Computed values

According to PET-OMat-S (machine-learned potential), rhombohedral HgZn$_4$S$_5$ (R3m, No. 160) (remark: without LO-TO splitting) has a highest optical phonon frequency at Γ of 327 cm-1.
At the PBE level, monoclinic KLaTi$_2$O$_6$ (Cm, No. 8) shows a cell volume per atom of 12.3 Å³ per atom.
As measured, In2O3 (R-3c) has a formation enthalpy of -925.92 kJ/mol (α, 298 K). According to revPBE+D3(BJ), rh-In$_2$O$_3$ (remark: doubtful: it includes the strain energy of another functional's geometry) has a ΔH$_f$ of -1.53 eV per atom.
At the PBEsol level, Ba2ZrSnO6 (P4/mmm) shows a theoretical density of 6.682 g/cm3, a ⟨d$_{NN}$⟩ of 2.243 Å, a unit cell dimension a of 4.175 Å, a cell length c of 8.279 Å and an average Sn-site bond length (4 nearest neighbors) of 2.069 Å.